Calculated properties

r2SCAN+rVV10 run on molybdenum-doped monoclinic ZrO₂, S.G. P21/c, cation-site fractions 6.25% Mo and 3.12% compensating vacancies, zero stress, one Zr₂₉Mo₂O₆₄ special quasirandom structure (SQS) finished: mean Born effective charge on Mo atoms = 6.28 e, mean Born effective charge on Zr atoms = 5.35 e, mean Born effective charge on O atoms = -2.62 e